Calculated properties

vdW-DF3-opt2 gives Cl3 N2 Nd4 (P-3m1) (remark: 4f moments left out) a net magnetization of 0.00 μB per atom.
r²SCAN+U predicts that Hf1 O4 V1 (C2/m) has a MFP above which phonons contribute half of κ_L at 300 K from the Boltzmann transport equation with r²SCAN+U of 54.6 nm and a four-phonon contribution to the total scattering rate of heat-carrying phonons at 300 K (BTE, r2SCAN+U) of 8.0 %.